Relaxed structures from a DFT study of interstitial H near the interface of amorphous HfO2 on amorphous Al2O3

They can include metastable forms and reference structures, such as a clean host or a free molecule. Learned potentials proposed many of the starting structures, and made any amorphous part.

A periodic cell (Al52HHf40O158, charge -1), relaxed in HSE06:
251
Lattice="11 0 0 0 11 0 0 0 23.3476" pbc="T T T"
O 0.775 4.516 0.138
Hf 0.073 6.558 0.231
Hf 1.214 9.525 0.358
O 2.411 0.201 0.481
Hf 4.702 2.288 0.452
O 9.686 3.073 0.513
O 3.793 5.441 0.492
O 7.194 7.265 0.591
Hf 8.176 1.842 0.798
Hf 4.573 9.972 0.917
O 10.112 8.232 1.145
Hf 8.129 8.938 1.079
O 1.767 7.612 1.151
O 4.477 7.797 1.286
O 8.611 10.985 1.433
O 7.484 4.987 1.605
O 1.015 1.952 1.679
Hf 5.373 5.795 1.839
O 6.356 9.8 1.772
O 4.415 1.119 1.99
O 5.067 3.736 1.971
O 10.218 5.659 2.012
Hf 0.099 3.789 2.161
O 0.866 9.881 2.339
O 3.392 9.902 2.485
O 7.066 1.747 2.599
Hf 2.354 0.701 2.737
O 1.669 4.426 3.03
Hf 2.974 7.962 3.021
O 8.502 9.028 3.143
Hf 10.738 8.277 3.155
O 3.942 6.226 3.258
Hf 7.413 10.875 3.35
Hf 8.443 5.26 3.367
O 6.607 6.479 3.514
O 9.571 3.502 3.553
Hf 5.311 2.628 3.693
O 1.285 7.155 3.717
O 3.498 1.8 4.124
O 9.484 6.946 4.194
O 7.102 3.942 4.309
O 8.989 0.533 4.446
O 1.271 0.823 4.428
Hf 2.626 5.144 4.621
O 4.527 4.222 4.657
Hf 7.55 7.953 4.736
O 6.409 9.744 4.701
O 3.352 8.687 4.791
O 10.856 9.111 4.963
O 6.477 1.546 5.148
Hf 8.414 2.474 5.05
Hf 10.787 0.066 5.482
O 1.877 3.506 5.568
Hf 5.754 5.62 5.577
O 7.82 5.993 5.692
O 5.977 7.659 5.999
O 4.191 0.22 6.112
Hf 2.637 1.619 6.08
O 1.394 6.024 6.107
O 3.88 6.271 6.111
Hf 4.676 9.234 6.061
O 10.239 1.991 6.155
Hf 10.562 7.189 6.162
O 8.679 8.653 6.182
O 10.147 5.119 6.252
O 1.417 0.015 6.832
O 4.304 2.728 6.921
O 8.127 3.176 6.894
Hf 5.658 1.22 7.19
Hf 0.789 4.209 7.168
O 0.973 8.168 7.353
O 9.934 10.583 7.433
O 7.756 0.802 7.515
H 2.995 4.694 7.538
O 6.194 5.003 7.451
Hf 8.44 5.093 7.478
Hf 7.946 9.814 7.58
Hf 2.651 6.819 7.656
O 5.901 10.121 7.707
O 1.602 2.414 7.856
O 9.505 6.996 7.869
O 3.694 8.668 7.855
Hf 9.469 1.783 8.076
O 10.095 3.77 8.426
Hf 0.683 9.895 8.368
Hf 4.695 4.061 8.511
O 1.196 5.611 8.618
O 3.857 0.797 8.707
O 5.912 2.41 8.877
O 4.02 5.958 9.269
O 0.006 0.805 9.386
O 8.377 9.247 9.388
Hf 4.279 9.935 9.432
O 8.398 5.461 9.522
Hf 2.195 1.644 9.641
O 3.112 3.541 9.759
O 2.126 10.333 9.772
Hf 9.443 7.336 9.883
O 0.005 8.679 9.945
O 8.862 2.165 9.99
O 5.751 8.453 10.035
O 2.291 7.371 10.167
Hf 2.102 5.269 10.367
O 5.853 10.973 10.416
Hf 9.559 4.04 10.521
O 0.728 3.792 10.6
Hf 5.545 1.947 10.825
O 5.561 4.012 10.798
Hf 4.445 7.181 10.902
O 10.502 6.05 11.058
Hf 7.215 9.605 11.063
Hf 10.171 0.833 11.293
O 3.683 1.499 11.268
O 3.672 9.046 11.311
Hf 1.542 8.919 11.409
O 8.341 7.857 11.488
O 1.252 1.445 11.612
O 8.241 0.256 11.776
O 8.207 4.442 12.044
Al 6.47 4.771 12.046
O 6.09 6.509 12.042
O 10.119 2.679 12.136
O 3.203 5.908 12.071
O 10.95 10.117 12.133
Al 0.822 3.163 12.254
Al 2.712 1.215 12.745
O 6.44 2.062 12.665
Al 10.719 6.276 12.804
O 1.094 7.444 12.886
Al 7.446 7.325 12.966
O 6.819 9.089 13.003
O 0.599 4.764 13.132
O 2.1 10.455 13.233
Al 8.094 1.328 13.31
O 2.197 2.904 13.381
O 9.031 6.336 13.583
O 4.208 0.657 13.674
O 9.784 0.721 13.713
Al 2.711 6.601 13.656
O 6.543 4.59 13.845
Al 0.301 10.669 13.882
Al 8.329 4.536 13.952
O 3.513 8.193 14.02
Al 5.606 1.553 14.167
O 8.595 2.806 14.296
Al 3.555 10.02 14.268
O 6.99 0.474 14.516
O 4.341 5.869 14.527
Al 1.488 4.073 14.689
O 6.723 7.3 14.745
Al 6.813 9.709 14.661
O 0.837 1.191 14.898
Al 10.182 2.106 14.914
Al 4.872 7.532 15.032
Al 5.365 4.61 15.129
O 1.917 5.819 15.091
O 10.797 9.629 15.224
O 5.157 9.506 15.297
O 5.21 2.801 15.383
O 10.805 3.788 15.363
O 8.204 9.169 15.614
O 8.396 5.19 15.796
O 3.043 10.798 15.788
Al 8.189 7.282 15.867
Al 2.17 1.336 16.039
O 2.381 3.187 15.995
O 9.96 7.063 16.204
O 9.629 1.203 16.331
Al 9.308 10.405 16.34
Al 10.215 5.165 16.435
Al 0.028 8.441 16.507
O 4.303 7.363 16.7
Al 2.233 6.238 16.818
O 5.833 4.878 16.88
Al 4.337 10.301 16.993
Al 5.49 2.401 17.149
O 1.599 7.908 17.152
O 5.274 0.732 17.335
Al 7.615 4.653 17.33
O 7.23 2.843 17.366
O 0.691 5.491 17.361
O 7.355 7.163 17.479
Al 8.493 1.647 17.561
O 10.328 9.69 17.633
O 7.995 10.971 17.596
O 2.469 1.543 17.747
Al 2.522 3.38 17.783
Al 5.618 7.628 17.812
O 9.564 4.363 17.934
O 3.171 5.173 17.895
O 5.524 9.345 18.029
O 2.954 10.063 18.2
O 4.393 3.172 18.408
Al 4.885 4.987 18.443
Al 2.11 8.651 18.677
Al 6.872 10.249 18.695
O 1.155 3.536 18.952
Al 0.138 5.04 19.037
O 9.124 2.047 19.126
O 7.609 5.126 19.066
Al 2.689 0.503 19.242
O 5.314 6.582 19.166
Al 10.691 10.373 19.23
Al 8.013 6.969 19.254
O 9.735 6.855 19.489
O 7.661 8.865 19.496
O 0.861 0.623 19.558
Al 8.808 3.834 19.578
O 0.669 8.977 19.66
O 3.053 7.925 19.941
O 1.122 6.246 19.956
O 6.709 0.428 20.083
Al 1.007 2.297 20.198
O 2.758 1.991 20.275
O 5.353 4.444 20.266
Al 3.98 3.216 20.379
Al 0.006 7.543 20.443
O 9.451 10.788 20.382
Al 8.265 1.282 20.522
O 10.255 4.219 20.544
O 3.796 10.648 20.523
O 7.824 3.039 20.843
Al 2.698 6.313 20.769
Al 5.742 6.093 20.969
O 7.272 6.991 20.973
O 2.985 4.536 21.104
Al 3.991 8.894 21.128
Al 5.29 0.325 21.239
Al 7.26 8.724 21.206
O 5.075 2.252 21.402
O 5.673 9.379 21.536
Al 6.386 3.498 21.641
O 4.339 6.969 21.692
O 0.493 2.42 21.906
O 0.063 8.056 22.144
Al 9.543 10.642 22.13
O 8.485 1.03 22.293
Al 10.387 3.875 22.358
O 6.428 5.11 22.398
O 1.964 6.354 22.418
O 8.402 9.319 22.418
O 9.463 5.525 22.724
O 3.148 8.969 22.768
Al 2.526 4.574 22.885
O 0.074 10.937 22.877
O 5.199 0.414 23.011
O 2.847 2.819 23.221
Al 1.367 1.589 23.284
O 6.624 2.738 23.294
Al 7.807 5.719 23.345
Al 3.34 7.156 23.344

A periodic cell (Al52HHf40O158, charge -1), relaxed in HSE06:
251
Lattice="11 0 0 0 11 0 0 0 23.3476" pbc="T T T"
O 0.836 4.566 0.119
Al 3.323 7.218 0.113
Hf 0.094 6.612 0.159
Hf 4.8 2.293 0.417
Hf 1.195 9.512 0.433
O 9.867 3.043 0.475
O 7.498 7.256 0.525
O 2.429 0.177 0.674
O 3.713 5.508 0.655
Hf 8.268 1.921 0.78
Hf 8.118 9.008 1.049
O 10.182 8.409 1.078
Hf 4.536 10.034 1.077
O 1.734 7.594 1.177
O 7.849 4.687 1.37
O 8.683 0.052 1.452
O 4.364 7.936 1.454
O 1.099 2.02 1.724
O 6.383 9.881 1.801
O 5.167 3.737 1.897
O 4.497 1.218 2.033
O 10.332 5.866 2.009
Hf 0.19 3.854 2.063
Hf 4.939 5.733 2.312
O 7.09 1.765 2.486
O 1.002 9.63 2.499
Hf 2.54 0.954 2.849
O 3.524 10.133 2.806
O 1.744 4.436 3.02
Hf 8.442 5.229 3.105
Hf 10.55 8.143 3.105
O 8.47 8.989 3.137
O 6.676 6.455 3.231
Hf 2.665 8.332 3.214
O 9.733 3.542 3.442
Hf 7.488 10.955 3.374
O 3.591 6.594 3.491
Hf 5.509 2.732 3.677
O 1.108 7.116 3.863
O 7.297 3.914 4.143
O 3.645 2.024 4.236
O 4.644 4.634 4.166
O 9.296 6.874 4.221
O 9.199 0.64 4.327
O 1.41 0.891 4.507
Hf 2.351 5.383 4.627
Hf 7.341 7.867 4.662
O 6.408 9.754 4.736
O 6.797 1.416 4.913
Hf 8.64 2.567 4.949
O 10.693 9.108 4.92
O 3.042 8.854 5.07
Hf 10.863 0.04 5.441
H 5.672 3.253 5.645
O 1.875 3.588 5.607
O 5.521 7.573 5.613
Hf 5.498 5.545 5.818
O 7.48 6.061 5.875
Hf 4.649 9.402 6.037
O 9.843 4.95 6.105
O 1.079 6.034 6.141
Hf 10.323 7.181 6.085
O 4.443 0.486 6.183
Hf 2.687 1.722 6.202
O 10.288 2.086 6.225
O 8.486 8.521 6.178
O 3.595 5.915 6.44
O 7.895 3.041 6.838
O 1.435 0.024 6.865
Hf 5.888 1.794 6.893
Hf 0.516 4.079 7.022
O 4.152 2.953 7.202
O 0.72 8.216 7.321
O 9.848 10.62 7.314
Hf 8.272 5.035 7.5
Hf 7.808 9.757 7.549
O 7.602 0.734 7.606
O 6.12 4.982 7.678
Hf 2.335 6.998 7.709
O 5.833 9.74 7.745
O 3.536 8.695 7.826
O 1.531 2.428 7.868
O 9.449 6.827 7.857
Hf 9.332 1.705 8.086
O 9.907 3.732 8.399
O 1.428 5.26 8.415
Hf 0.563 9.962 8.364
O 3.724 0.742 8.765
Hf 4.733 4.057 8.842
O 5.939 2.39 8.935
O 8.313 9.175 9.339
O 10.871 0.77 9.362
O 3.988 5.946 9.386
Hf 4.24 9.878 9.37
Hf 2.184 1.646 9.639
O 8.299 5.425 9.562
O 3.025 3.547 9.847
O 2.005 10.288 9.786
O 1.934 7.298 9.853
Hf 9.358 7.296 9.854
O 10.842 8.726 9.917
O 8.775 2.126 10.001
O 5.769 8.395 10.101
Hf 1.974 5.282 10.346
O 5.812 10.884 10.421
Hf 9.491 3.987 10.514
O 0.619 3.774 10.562
Hf 5.601 1.817 10.856
O 5.534 3.957 10.865
Hf 4.545 7.081 10.947
O 10.504 6.042 10.995
Hf 7.212 9.554 11.059
O 3.548 8.852 11.158
Hf 10.145 0.789 11.308
O 3.714 1.501 11.278
Hf 1.433 8.853 11.288
O 8.339 7.823 11.5
O 1.241 1.432 11.581
O 8.21 0.232 11.784
O 3.112 5.991 12.014
O 10.09 2.635 12.129
O 8.213 4.395 12.078
Al 6.484 4.681 12.112
O 6.13 6.429 12.077
O 10.952 10.089 12.131
Al 0.793 3.141 12.219
Al 2.715 1.208 12.731
O 6.46 2.068 12.692
Al 10.697 6.255 12.762
O 1.05 7.438 12.849
Al 7.464 7.292 12.992
O 6.808 9.051 13.002
O 0.597 4.755 13.077
O 2.113 10.472 13.227
Al 8.108 1.313 13.331
O 2.177 2.895 13.346
O 9.039 6.308 13.567
Al 2.666 6.639 13.63
O 4.227 0.65 13.666
O 9.801 0.696 13.7
O 6.565 4.56 13.895
Al 0.333 10.649 13.879
Al 8.353 4.513 13.993
O 3.516 8.196 13.999
Al 5.614 1.544 14.192
O 8.613 2.78 14.317
Al 3.554 10.022 14.264
O 6.998 0.456 14.517
O 4.345 5.862 14.49
Al 1.499 4.066 14.657
Al 6.821 9.691 14.658
O 6.738 7.279 14.753
O 0.851 1.181 14.893
Al 10.209 2.089 14.911
Al 4.875 7.524 15.018
Al 5.358 4.612 15.148
O 1.913 5.821 15.061
O 10.824 9.611 15.217
O 10.818 3.791 15.328
O 5.164 9.49 15.284
O 5.209 2.8 15.39
O 8.223 9.156 15.595
O 8.423 5.187 15.795
O 3.058 10.789 15.786
Al 8.207 7.281 15.88
Al 2.188 1.327 16.031
O 2.391 3.18 15.967
O 9.98 7.061 16.199
O 9.649 1.184 16.316
Al 9.325 10.39 16.333
Al 10.242 5.163 16.427
Al 0.057 8.434 16.512
O 4.326 7.355 16.687
Al 2.254 6.233 16.796
O 5.861 4.886 16.878
Al 4.366 10.293 16.986
Al 5.513 2.392 17.15
O 1.638 7.905 17.144
O 5.302 0.724 17.301
Al 7.641 4.644 17.326
O 0.716 5.495 17.347
O 7.253 2.835 17.356
Al 8.513 1.631 17.546
O 7.379 7.16 17.481
O 10.348 9.685 17.624
O 8.01 10.958 17.576
O 2.502 1.535 17.731
Al 2.567 3.369 17.759
O 3.204 5.163 17.848
Al 5.64 7.62 17.808
O 9.596 4.337 17.905
O 5.565 9.338 18.014
O 3.001 10.059 18.198
O 4.416 3.166 18.383
Al 4.903 4.983 18.438
Al 2.169 8.641 18.676
Al 6.912 10.232 18.699
O 1.215 3.544 18.931
Al 0.19 5.041 19.03
O 9.177 2.015 19.094
O 7.657 5.122 19.055
Al 2.727 0.501 19.242
O 5.32 6.582 19.163
Al 10.735 10.377 19.215
Al 8.059 6.961 19.252
O 0.902 0.628 19.547
Al 8.86 3.81 19.541
O 9.79 6.821 19.464
O 7.732 8.863 19.482
O 0.71 8.973 19.619
O 1.178 6.239 19.962
O 3.093 7.936 19.97
O 6.751 0.411 20.089
Al 1.047 2.308 20.185
O 5.365 4.442 20.227
O 2.796 1.999 20.253
Al 4.003 3.222 20.387
Al 0.051 7.546 20.409
O 9.513 10.784 20.382
Al 8.316 1.269 20.508
O 10.323 4.16 20.5
O 3.804 10.647 20.541
O 7.848 3.019 20.768
Al 2.748 6.338 20.811
Al 5.763 6.103 20.969
O 7.301 7.004 20.951
O 3.042 4.554 21.153
Al 7.307 8.738 21.192
Al 4.007 8.899 21.185
Al 5.315 0.297 21.251
O 5.105 2.239 21.382
O 5.708 9.38 21.494
Al 6.427 3.485 21.577
O 4.375 6.981 21.75
O 0.606 2.431 21.909
O 0.077 8.106 22.094
Al 9.62 10.675 22.133
O 8.601 1.088 22.276
Al 10.483 3.874 22.319
O 6.48 5.087 22.317
O 2.004 6.401 22.431
O 8.415 9.404 22.397
O 9.556 5.502 22.64
O 3.132 9.004 22.819
Al 2.58 4.6 22.921
O 0.152 10.987 22.913
O 5.146 0.372 23.029
O 6.694 2.686 23.198
Al 1.413 1.571 23.328
O 2.918 2.831 23.258
Al 7.864 5.672 23.257

A periodic cell (Al104HHf80O316, charge +1), relaxed in HSE06:
501
Lattice="11 11 0 -11 11 0 0 0 23.3476" pbc="T T T"
Al 3.322 7.156 0.021
Al 3.321 18.151 0.001
O 0.764 4.513 0.147
O 0.76 15.513 0.146
Hf 0.061 6.549 0.231
Hf 0.059 17.549 0.223
Hf 1.193 9.503 0.347
Hf 1.193 20.497 0.33
Hf -6.308 13.302 0.439
Hf 4.694 13.286 0.434
O -1.32 3.074 0.506
O 3.771 5.444 0.531
O -8.59 11.173 0.523
O 2.408 11.173 0.526
O -1.33 14.074 0.509
O 3.767 16.443 0.515
O -3.839 7.252 0.598
O 7.151 7.271 0.602
Hf -2.828 12.838 0.8
Hf 8.167 12.85 0.792
Hf -6.462 9.97 0.932
Hf 4.52 9.998 0.961
O -0.916 8.227 1.141
Hf -2.903 8.923 1.058
Hf 8.09 8.948 1.07
O -0.915 19.241 1.133
O 1.756 7.608 1.168
O 1.751 18.603 1.153
O -6.564 7.807 1.307
O 4.432 7.795 1.352
O -2.396 10.981 1.467
O 8.589 10.992 1.461
O -3.528 4.966 1.573
O -3.532 15.996 1.583
O 0.995 1.934 1.678
O 0.995 12.945 1.678
Hf -5.648 5.794 1.85
Hf 5.374 5.809 1.848
O -4.661 9.807 1.755
O 6.326 9.815 1.774
O -0.801 5.644 2.009
O 4.395 12.123 1.992
O -6.598 12.165 2.01
O 5.056 14.741 1.96
O -5.943 14.759 2.003
O -0.797 16.662 2.013
Hf 0.078 3.771 2.145
Hf 0.081 14.778 2.149
O 0.862 9.866 2.345
O 0.904 20.839 2.352
O -7.546 9.925 2.593
O 3.413 9.91 2.617
O -3.944 12.735 2.641
O 7.048 12.759 2.607
Hf -8.666 11.69 2.731
Hf 2.342 11.712 2.747
Hf 2.918 18.991 3.033
O 1.637 4.396 3.07
Hf 2.945 7.961 3.059
Hf -0.303 8.302 3.139
O -2.539 9.005 3.141
O 8.459 9.028 3.144
O 1.637 15.403 3.064
Hf -0.308 19.276 3.128
Hf -2.568 5.254 3.31
Hf -3.575 10.85 3.325
Hf 7.389 10.888 3.333
Hf -2.567 16.263 3.325
O 3.915 17.273 3.313
O 3.956 6.22 3.379
O -1.456 3.479 3.521
O -4.388 6.455 3.481
O -1.463 14.488 3.524
O -4.398 17.47 3.504
O 1.229 7.16 3.693
Hf -5.723 13.577 3.651
Hf 5.286 13.631 3.677
O 1.224 18.153 3.693
O -7.545 12.78 4.136
O 3.479 12.82 4.128
O -1.571 6.945 4.182
O -1.574 17.955 4.184
O -3.899 3.971 4.337
O -3.915 14.976 4.316
O -9.776 11.823 4.435
O 1.254 11.858 4.439
O -2.065 11.557 4.502
O 8.946 11.556 4.475
Hf 2.575 5.162 4.624
O 4.512 15.234 4.614
Hf 2.598 16.175 4.608
Hf -3.535 7.922 4.72
Hf 7.486 7.955 4.723
O -4.634 9.755 4.692
O 6.362 9.759 4.695
O -6.504 15.126 4.764
O 3.252 8.534 4.926
O -7.765 8.574 4.901
O -0.226 9.143 4.954
O -0.221 20.114 4.952
Hf -2.632 13.511 5.051
Hf 8.387 13.508 5.055
O -4.601 12.627 5.231
O 6.448 12.584 5.17
Hf -0.237 11.098 5.474
Hf 10.713 11.055 5.473
O 1.912 3.503 5.597
Hf -5.288 5.559 5.643
O 1.906 14.529 5.582
Hf -5.28 16.617 5.596
O -3.251 17.06 5.748
O -3.256 6.059 5.766
O -5.24 7.595 5.843
O 5.794 7.625 5.88
O 1.304 6.053 6.044
Hf -6.357 9.289 5.996
Hf 4.646 9.302 6.014
Hf -8.487 12.532 6.04
Hf -0.512 7.182 6.095
O -6.85 11.279 6.115
O 4.171 11.276 6.091
Hf 2.617 12.636 6.089
H -6.628 14.416 6.149
O -0.945 16.098 6.149
O 1.319 17.063 6.058
Hf -0.482 18.188 6.104
O -0.725 2.048 6.176
O -0.944 5.083 6.158
O -2.417 8.609 6.205
O 8.586 8.631 6.215
O -0.734 13.068 6.171
O 3.804 5.928 6.429
O 3.806 16.898 6.445
O -9.63 10.967 6.799
O 1.398 11.024 6.821
O -2.884 3.17 6.917
O -2.889 14.177 6.912
Hf 0.644 4.13 7.039
O 4.334 13.818 7.013
O -6.683 13.883 6.992
Hf 0.642 15.138 7.028
Hf -5.333 12.203 7.224
Hf 5.644 12.248 7.199
O 0.891 8.214 7.306
O 0.902 19.206 7.335
O -1.105 10.619 7.402
O 9.887 10.613 7.41
O -4.733 5.001 7.516
Hf -2.583 5.105 7.492
O -3.277 11.812 7.533
O 7.724 11.816 7.528
O -4.753 15.998 7.467
Hf -2.579 16.113 7.476
Hf 2.528 6.99 7.626
Hf -3.06 9.823 7.582
Hf 7.909 9.831 7.594
O -5.108 10.117 7.655
O 5.873 10.12 7.68
Hf 2.545 17.962 7.66
O 1.594 2.383 7.821
O -7.296 8.702 7.814
O 3.686 8.714 7.822
O 1.59 13.424 7.835
O -1.435 6.935 7.866
O -1.438 17.938 7.866
Hf -1.572 1.792 8.087
Hf -1.57 12.804 8.082
O -0.915 3.798 8.429
O 1.546 5.339 8.39
Hf 0.638 9.948 8.367
O -0.931 14.808 8.424
O 1.51 16.336 8.407
Hf 0.623 20.938 8.389
Hf 4.878 15.03 8.633
O -7.101 11.807 8.664
O 3.871 11.792 8.681
Hf -6.024 15.129 8.774
O -5.013 13.363 8.926
O 5.997 13.361 8.936
O 4.122 16.898 9.308
O -0.016 0.799 9.374
O 4.19 5.935 9.387
O -2.619 9.229 9.374
O 8.379 9.237 9.381
Hf -6.729 9.916 9.407
Hf 4.275 9.93 9.42
O -0.022 11.808 9.37
O -2.615 5.472 9.54
O -2.644 16.472 9.53
O 3.217 3.539 9.635
Hf -8.762 12.676 9.608
Hf 2.213 12.66 9.619
O 2.115 10.347 9.74
O -8.867 10.353 9.726
O 3.18 14.514 9.688
Hf -1.575 7.327 9.875
O 2.235 7.318 9.912
O -0.013 8.684 9.917
Hf -1.588 18.331 9.875
O 2.235 18.313 9.923
O -0.014 19.678 9.932
O -2.115 2.182 10.003
O -5.222 8.459 10.007
O 5.781 8.47 10.034
O -2.142 13.185 9.992
Hf 2.216 5.258 10.287
Hf 2.193 16.235 10.296
O -5.152 10.932 10.409
O 5.848 10.948 10.427
Hf -1.407 4.056 10.528
Hf -1.423 15.057 10.526
O 0.825 3.814 10.562
O 0.779 14.81 10.569
O -5.34 14.986 10.796
O 5.609 14.985 10.794
Hf -6.466 7.137 10.872
Hf 4.542 7.183 10.943
Hf -5.374 12.861 10.882
Hf 5.582 12.895 10.884
O -0.482 6.047 11.019
O -0.503 17.049 11.018
Hf -3.758 9.592 11.073
Hf 7.245 9.615 11.081
O -7.37 8.962 11.223
O 3.618 8.985 11.245
O -7.265 12.537 11.247
Hf -0.804 0.86 11.307
Hf -0.82 11.85 11.3
O 3.699 12.499 11.255
Hf 1.507 8.899 11.356
Hf 1.52 19.887 11.361
O -2.632 7.865 11.499
O -2.635 18.872 11.504
O 1.303 1.462 11.568
O 1.27 12.454 11.582
O -2.773 11.276 11.763
O 8.249 11.279 11.77
O -2.756 4.426 12.043
O 3.202 5.956 12.022
O -4.859 6.491 12.017
O 3.206 16.959 12.009
O -0.81 2.72 12.111
Al -4.483 4.748 12.052
O 6.145 6.492 12.051
O -0.027 10.118 12.105
O -0.845 13.705 12.107
O -2.751 15.438 12.061
Al -4.473 15.754 12.087
O -0.005 21.127 12.105
Al 0.892 3.191 12.226
Al 0.858 14.181 12.231
Al -8.252 12.218 12.725
Al 2.724 12.212 12.736
O -4.533 13.084 12.706
O 6.457 13.07 12.7
Al -0.256 6.267 12.776
O 1.107 7.45 12.827
Al -0.264 17.269 12.774
O 1.107 18.445 12.821
Al -3.521 7.315 12.98
O -4.171 9.082 12.999
O 6.828 9.089 13.006
Al -3.509 18.33 12.992
O 0.651 4.779 13.113
O 0.627 15.774 13.111
O -8.871 10.473 13.221
O 2.115 10.459 13.218
Al -2.885 12.325 13.334
Al 8.109 12.325 13.331
O 2.24 2.904 13.371
O 2.221 13.908 13.364
O -1.935 6.323 13.562
Al 2.725 6.607 13.64
O -6.743 11.642 13.632
O -1.937 17.335 13.573
Al 2.741 17.606 13.633
O 4.232 11.648 13.656
O -1.181 11.733 13.67
O 9.827 11.742 13.666
O -4.423 4.598 13.845
Al -10.663 10.676 13.877
Al 0.328 10.667 13.876
O -4.423 15.582 13.869
Al -2.636 4.537 13.968
O -7.472 8.202 13.996
O 3.539 8.191 13.989
Al -2.631 15.537 13.986
Al -5.376 12.543 14.2
Al 5.615 12.542 14.199
O -2.375 2.804 14.284
Al -7.423 10.026 14.262
Al 3.565 10.019 14.263
O -2.374 13.801 14.297
O 4.364 5.862 14.491
O -3.987 11.463 14.523
O 7.011 11.466 14.524
O 4.367 16.873 14.475
Al 1.509 4.087 14.685
O -4.254 7.302 14.739
O 6.747 7.303 14.747
Al -4.174 9.696 14.666
Al 6.82 9.702 14.674
Al 1.506 15.082 14.682
O 0.854 1.199 14.899
Al -0.788 2.114 14.908
O 0.853 12.194 14.889
Al -0.787 13.108 14.914
Al -6.117 7.536 15.018
Al 4.886 7.528 15.025
O 1.938 5.838 15.082
Al -5.624 15.607 15.139
Al 5.382 15.618 15.119
O 1.943 16.831 15.071
O -0.191 9.629 15.212
O -0.188 20.632 15.206
O -0.18 3.806 15.345
O -5.832 9.499 15.29
O 5.162 9.497 15.292
O -0.182 14.802 15.347
O -5.783 13.793 15.4
O 5.219 13.813 15.378
O -2.783 9.168 15.619
O 8.217 9.171 15.62
O -2.586 5.195 15.796
O -7.917 10.834 15.774
O 3.053 10.801 15.78
O -2.583 16.194 15.801
Al -2.799 7.29 15.886
Al -2.799 18.294 15.891
O 2.394 3.201 15.992
Al 2.181 12.338 16.039
Al -8.814 12.354 16.039
O 2.389 14.188 15.987
O -1.027 7.07 16.206
O -1.028 18.072 16.207
Al 9.315 10.409 16.346
O -1.365 12.2 16.318
O 9.624 12.205 16.309
Al -0.766 5.178 16.437
Al -1.686 10.404 16.351
Al -0.766 16.176 16.437
Al 0.045 8.447 16.504
Al 0.045 19.449 16.497
O -6.695 7.34 16.679
O 4.312 7.347 16.688
Al 2.258 6.252 16.817
Al 2.259 17.25 16.808
O -5.155 15.883 16.882
O 5.839 15.885 16.872
Al -6.659 10.314 17.001
Al 4.341 10.31 16.994
Al 5.5 13.411 17.146
O 1.615 18.917 17.145
O 1.615 7.917 17.155
Al -5.494 13.398 17.17
Al -3.378 4.665 17.33
O 5.29 11.739 17.298
Al -3.372 15.659 17.335
O 0.715 5.496 17.356
O -5.688 11.723 17.365
O -3.755 13.849 17.363
O 7.241 13.854 17.358
O 0.714 16.497 17.351
O -3.647 7.16 17.48
O -3.642 18.16 17.487
O -0.656 9.692 17.631
O -2.991 10.974 17.605
O 8.011 10.972 17.606
Al -2.493 12.65 17.56
Al 8.498 12.651 17.555
O -0.652 20.698 17.624
O 2.474 12.546 17.745
O -8.511 12.555 17.745
Al 2.536 3.392 17.783
Al -5.388 7.62 17.805
Al 5.619 7.63 17.813
Al 2.527 14.383 17.777
O -1.416 4.381 17.94
O 3.187 5.178 17.899
O -1.42 15.377 17.94
O 3.18 16.172 17.89
O -5.486 9.336 18.017
O 5.531 9.349 18.019
O -8.048 10.073 18.193
O 2.964 10.069 18.203
Al 4.899 4.99 18.45
O -6.594 14.174 18.416
O 4.399 14.169 18.404
Al 4.89 15.983 18.44
Al 2.116 8.659 18.686
Al 6.878 10.248 18.698
Al -4.153 10.271 18.682
Al 2.113 19.658 18.676
O 1.164 14.54 18.95
O 1.172 3.541 18.954
Al 0.154 5.037 19.031
Al 0.152 16.042 19.029
O -1.877 2.054 19.122
O -3.386 5.13 19.068
O -1.879 13.053 19.131
O -3.386 16.124 19.073
O -5.689 6.581 19.165
O 5.32 6.59 19.175
Al -0.308 10.378 19.23
Al -8.31 11.511 19.242
Al 2.684 11.507 19.245
Al -0.304 21.382 19.225
Al -2.996 6.981 19.263
Al -2.99 17.968 19.269
O -1.279 6.891 19.511
O -3.372 8.876 19.492
O 7.653 8.858 19.502
O -1.271 17.87 19.509
Al -2.185 3.841 19.578
O -10.136 11.633 19.552
O 0.857 11.631 19.555
Al -2.183 14.838 19.585
O 0.676 8.989 19.67
O 0.674 19.988 19.662
O 3.054 18.926 19.941
O 1.114 6.251 19.967
O 3.053 7.924 19.954
O 1.121 17.253 19.955
O -4.3 11.433 20.096
O 6.706 11.428 20.087
Al 1.012 2.303 20.199
Al 1.005 13.304 20.197
O -8.237 12.993 20.284
O 2.755 12.992 20.279
O -5.644 15.447 20.269
O 5.352 15.439 20.259
O -1.55 10.792 20.386
O 9.454 10.792 20.38
Al -7.019 14.221 20.384
Al 3.978 14.215 20.375
Al 0.01 18.555 20.443
O -0.736 4.221 20.542
Al 0.006 7.557 20.45
O -7.209 10.646 20.526
O 3.781 10.645 20.539
Al -2.738 12.282 20.527
Al 8.264 12.285 20.519
O -0.734 15.222 20.546
Al 2.69 6.315 20.78
Al 2.695 17.312 20.768
O -3.16 14.044 20.868
O 7.835 14.043 20.852
Al -5.271 6.094 20.965
Al 5.727 6.1 20.978
O -3.742 6.999 20.986
O -3.731 17.987 21
O 2.988 4.54 21.122
Al -7.017 8.894 21.132
Al 3.985 8.894 21.144
O 2.987 15.536 21.113
Al -3.757 8.736 21.199
Al 7.254 8.725 21.209
Al 5.284 11.315 21.245
Al -5.719 11.324 21.252
O -5.928 13.262 21.424
O 5.069 13.25 21.411
O 5.669 9.381 21.537
O -5.34 9.387 21.567
Al -4.612 14.502 21.644
Al 6.383 14.496 21.629
O -6.673 6.97 21.702
O 4.329 6.973 21.718
O 0.492 2.417 21.908
O 0.487 13.416 21.91
Al -1.453 10.64 22.127
Al 9.547 10.645 22.123
O 0.081 8.078 22.161
O 0.081 19.08 22.154
Al -0.616 3.87 22.347
O -2.524 12.019 22.309
O 8.483 12.026 22.299
Al -0.621 14.868 22.349
O -4.594 5.105 22.39
O 1.953 6.35 22.433
O -2.603 9.318 22.417
O 8.4 9.322 22.422
O -4.602 16.109 22.41
O 1.948 17.345 22.419
O -1.545 5.533 22.72
O -1.55 16.535 22.723
O -7.877 8.968 22.772
O 3.144 8.97 22.798
Al 2.516 4.571 22.894
O 0.076 10.95 22.888
O -10.923 10.952 22.887
Al 2.513 15.565 22.885
O -5.841 11.42 23.029
O 5.17 11.403 23.023
O -8.17 13.811 23.233
O 2.831 13.807 23.227
Al 1.351 1.565 23.283
Al -3.213 5.72 23.317
Al 1.351 12.566 23.285
O -4.38 13.742 23.314
O 6.617 13.734 23.29
Al -3.215 16.741 23.319
